formula  case  theory  remark  Ga-69 isotropic HFCC [MHz]  principal ⁶⁹Ga hyperfine coupling constant of smallest magnitude [MHz]  intermediate-magnitude principal value of the ⁶⁹Ga hyperfine tensor [MHz]  largest-magnitude principal value of the ⁶⁹Ga hyperfine tensor [MHz]
amorphous In-Ga oxide (In:Ga = 1:2)  Ga atom (neighbours O at 1.84, 1.85 and 1.85 Å; nearest metal Ga at 3.14 Å; 1.63 Å from the defect) with the most spin in its sphere at an O vacancy (charge +1; the missing O was bonded to 1 In and 2 Ga; nearest metals Ga at 1.6 Å, In at 1.8 Å, Ga at 2.6 Å, Ga at 3.3 Å and In at 3.4 Å)  LAK on r2SCAN geometries  not checked against measurements; a learned potential made the glass; the isotropic part lacks core polarization; this form is never the stable one in HSE06  1474  1404  1406  1612
amorphous In-Ga-O with In:Ga = 1:5  Ga atom (neighbours O at 1.85, 1.85, 1.85 and 1.90 Å; nearest metal In at 2.95 Å; 2.27 Å from the defect) at an O vacancy with one H 3.9 Å away (charge 0; as H on metal; the missing O was bonded to 1 In and 2 Ga; the metals nearest to the vacant site are Ga at 1.8 Å, In at 1.8 Å, Ga at 2.3 Å, In at 3.3 Å and Ga at 3.5 Å)  LAK on r2SCAN geometries  not checked against measurements; a learned potential made the glass; the isotropic part lacks core polarization; this form is never the stable one in HSE06  -37.5  -33.5  -39.3  -39.8